Within r2SCAN+rVV10, trigonal SnGe2Cl6 (space group P-31m) is found to have a calculated minimum direct band gap of 2.39 eV.